{"formula": "amorphous Ga-Zn mixed oxide with a molar Ga-to-Zn ratio of 1:1", "case": "O atom (bonded to 3 Ga; 2.85 Å from the defect) at an O vacancy holding one H (charge +1; as H on metal; the missing O was bonded to 2 Ga and 1 Zn; nearest metals Ga at 1.6 Å, Ga at 2.0 Å, Zn at 2.5 Å, Zn at 3.1 Å and Zn at 3.3 Å)", "xc": "r2SCAN", "remark": "such values missed their lab check; a learned potential made the glass", "quadrupole coupling C_Q of ¹⁷O [MHz]": 6.14, "field-gradient asymmetry η": 0.22}
{"formula": "anatase TiO2 with 2 Nd for Ti and 1 O vacancy in 16 formula units", "case": "lowest arrangement found, stress-free, space group Pm, the ideal anatase cell's axes a ≤ b, single domain at 0 K and fixed strain", "xc": "LDA", "remark": "the same calculation in r2SCAN+rVV10 missed its lab check; the anatase cell is partly reconstructed; functionals give different space groups; the cell is polar, so this may be a frozen ferroelectric's response", "permittivity between fields of ±1 MV/cm (along a)": 67.4, "polarization induced by 1 MV/cm (along a) [μC/cm²]": 5.88, "energy density stored at 1 MV/cm (along a) [J/cm³]": 2.54}
{"formula": "aluminum nitride", "sg": "F4̄3m", "case": "Ga_Al at the ISF on the (111) plane, charge q = 0, vs. the same site in the bulk crystal", "xc": "PBEsol on rescaled r²SCAN geometries (VASP)", "remark": "not checked against measurements", "site energy (0.3 Å from the fault's middle towards the cation face, in hexagonal stacking) [eV]": 0.060, "site energy (2.2 Å from the fault's middle towards the anion face, in hexagonal stacking) [eV]": 0.017, "site energy (4.7 Å from the fault's middle towards the anion face, in cubic stacking) [eV]": 0.002}
{"formula": "α-cristobalite SiO₂(101) with a single-silanol density of 4.9 nm⁻²", "case": "reaction O-SiHMe(OEt)* + H2O → O-SiHMe(OH)* + EtOH (co-reactant's ligand exchange; following O-H* + SiHMe(OEt)2 → O-SiHMe(OEt)* + EtOH; the grafted Si is bonded to one O of the surface), 1.63 nm² surface cell", "xc": "transition-state theory on HSE06-D3(BJ)//r²SCAN+rVV10 with a ωB97M-V cluster correction", "remark": "r2SCAN+rVV10 missed its lab check on barriers; a higher saddle may lie on the way", "log10 of the rate constant of crossing the barrier in s⁻¹ (from the adsorbed state, 300 °C)": 0.0, "log10 of the rate constant of crossing the barrier in s⁻¹ (from the adsorbed state, 400 °C)": 1.7}
{"formula": "the reaction NH3* → NH2* + H* on Mo(321) precovered with 9.0 CO per nm²", "case": "1.11 nm² cell", "xc": "harmonic transition-state theory on r²SCAN+rVV10//rev-vdW-DF2", "remark": "the same calculation in rev-vdW-DF2 missed its lab check on clean surfaces' barriers; the layer has a lower arrangement that the search missed; the search may have missed a lower arrangement of the layer; any barrier to entering the layer is left out", "log10 of the reaction probability per collision from the gas (300 °C, if the layer doesn't block it)": -0.9}
{"formula": "α-AlF3(01-12) with one added AlF3 unit", "case": "reaction Al(tfac)* + 2 F* → AlF2(tfac)(g) (tfac = trifluoroacetylacetonate) at the added Al atom (originally bonded to 5 F), 1.92 nm² cell", "xc": "RPBE//r²SCAN+rVV10", "remark": "not checked against measurements; a state may be metastable", "desorption energy of the etch product [eV]": 0.81}
{"formula": "hydroxylated α-phase Al₂O₃(0001) at 15.3 bridging OH per nm²", "case": "reaction O-H* + O-La(OH)2* → (O)2La(OH)* + H2O (condensation; following O-H* + LaCp3 → O-La(C5H5)2* + CpH and then O-La(C5H5)2* + H2O → O-La(C5H5)(OH)* + CpH and then O-La(C5H5)(OH)* + H2O → O-La(OH)2* + CpH; the grafted La is bonded to one O and two OH of the surface), 1.37 nm² surface cell", "xc": "HSE06-D3(BJ)//r²SCAN+rVV10", "computed gap of the thin slab with its surface states (before the step) [eV]": 5.33, "highest occupied level of the slab (before the step, relative to vacuum) [eV]": -6.20, "lowest unoccupied level of the slab (before the step, relative to vacuum) [eV]": -0.87, "computed gap of the thin slab with its surface states (at the transition state) [eV]": 5.31, "computed gap of the thin slab with its surface states (after the step, with any gaseous product gone) [eV]": 4.99, "highest occupied level of the slab (after the step, with any gaseous product gone, relative to vacuum) [eV]": -5.91}
{"formula": "H at the Σ13 (510)[001] symmetric tilt grain boundary in bcc W", "case": "most favorable interstitial site, 1 solute per 0.77 nm² of boundary", "xc": "r2SCAN", "remark": "this method missed its lab check", "segregation energy from an interstitial site in bulk W (negative if bound) [eV]": -1.24}
{"formula": "amorphous In-Ga-Zn oxide (In:Ga:Zn = 1:4:1)", "case": "metal atom (of those within 4 Å) whose 1s level changes most at an O vacancy (charge +2)", "xc": "HSE06 on r²SCAN geometries", "remark": "such values missed their lab check; a learned potential made the glass; most sites include a lasting rearrangement of the glass", "size of the quadrupole coupling C_Q of ⁷¹Ga (highest of 21 sites where that is Ga) [MHz]": 64.6, "scatter (1σ) of the size of the quadrupole coupling C_Q of ⁷¹Ga (over 21 sites where that is Ga) [MHz]": 14.6, "size of the quadrupole coupling C_Q of ⁷¹Ga (mean over the 16 sites where it's bonded to 4 O) [MHz]": 25.5, "size of the quadrupole coupling C_Q of ⁷¹Ga (mean over the 4 sites where it's bonded to 5 O) [MHz]": 16.4}
{"formula": "vacancy-compensated Sr-doped Pca2₁ HfO₂, Sr on 6.25% of cation sites and vacancies on 3.12% of O sites", "case": "polar-phase (001) in-plane lattice, ε_∥ = 0%, this phase in its lowest-energy epitaxial orientation, single quasirandom Hf₃₀Sr₂O₆₂ supercell", "xc": "r²SCAN+rVV10", "effective coordination number of Sr": 6.1, "mean bond length of Sr [Å]": 2.446, "effective coordination number of Hf": 6.5, "mean bond length of Hf [Å]": 2.124, "effective coordination number of O": 3.3, "mean bond length of O [Å]": 2.127}
{"formula": "rhombohedral LAO", "case": "(V_La + Hᵢ) complex, q = -2, point group C2", "xc": "RPBE at r²SCAN's lattice", "bond length H-O (at the defect) [Å]": 0.974}
{"formula": "InAs", "sg": "F-43m", "case": "in biaxial tension in (110), equal strains in the plane, free along its normal", "xc": "r2SCAN", "mean in-plane true stress (at 0.8% biaxial strain) [GPa]": 0.89, "mean in-plane true stress (at 2% biaxial strain) [GPa]": 2.18, "mean in-plane true stress (at 4% biaxial strain) [GPa]": 4.15, "mean in-plane true stress (at 6% biaxial strain) [GPa]": 5.84, "mean in-plane true stress (at 8% biaxial strain) [GPa]": 7.21, "mean in-plane true stress (at 10% biaxial strain) [GPa]": 8.29}
{"formula": "wurtzite GaN co-doped with Zn (8.33% of cation sites) and Hf (8.33% of cation sites)", "case": "(0001) film with ε_xx = ε_yy = 0% in the film plane, one Ga₄₀Zn₄Hf₄N₄₈ SQS supercell, all dipoles reversed together via the layered hexagonal structure", "xc": "HSE06 on r²SCAN+rVV10 geometries", "remark": "not checked against measurements", "switching barrier [meV per formula unit]": 455.1}
{"formula": "C on Ga's site with added H near the interface of SiO2 on the polar faces of GaN", "case": "3.7 Å deep in GaN, interface 1, Ga-face (0001) GaN/SiO₂", "xc": "r2SCAN", "remark": "one site in one model; the passivant doesn't stay bonded at the defect; not checked against measurements", "binding energy (positive if bound) relative to interstitial H 4.8 Å into the GaN (Fermi level at the VBM of GaN) [eV]": 1.75, "binding energy (positive if bound) relative to interstitial H 4.8 Å into the GaN (Fermi level at mid-gap of GaN) [eV]": 1.75}
{"formula": "TaCl₅ on clean Ta(110)", "case": "undissociated, 0.81 molecules/nm²", "xc": "r²SCAN+rVV10", "remark": "at best metastable, as a reacted form is lower in r2SCAN+rVV10", "net Bader charge on the adsorbate [e]": -2.31, "work function change on adsorption [eV]": 0.05}
{"formula": "gaseous VEt4", "case": "name: tetraethylvanadium", "xc": "binary-encounter-Bethe (BEB) theory on G0W0 levels//ωB97X-D3(BJ)", "remark": "not checked against measurements", "total electron-impact ionization cross section at 50 eV [Å²]": 28.9, "total electron-impact ionization cross section at 70 eV [Å²]": 30.3, "total electron-impact ionization cross section at 100 eV [Å²]": 29.3, "total electron-impact ionization cross section at 200 eV [Å²]": 23.0, "total electron-impact ionization cross section at 500 eV [Å²]": 13.4, "total electron-impact ionization cross section at 1000 eV [Å²]": 8.13}